When initially bare W(110), after adsorbing 14.2 H per nm² (0.85 nm² cell) is calculated with r²SCAN+rVV10 (remark: from a provisional projection), the H-W ICOHP (avg.), added H attached to 3 W is -1.66 eV and the ⟨ICOBI⟩(H–W), added H, CN_W = 3 is 0.22.
We ran rev-vdW-DF2//r²SCAN+rVV10 on the etch step (*Si)2(*SiH)CF + HF(g) → (*Si)(*SiH)CHF + *SiF (HF breaking the C-Si back bond; C in place of the reacting Si atom) on Si(100)-(2×1), with one H on each dimer atom (1.18 nm² cell) (remark: r2SCAN+rVV10 missed its lab check on barriers) and found that its activation barrier relative to the adsorbed reactants is 1.64 eV, its transition state energy E_TS referenced to the free reactants is 1.27 eV and its reverse barrier is 2.05 eV.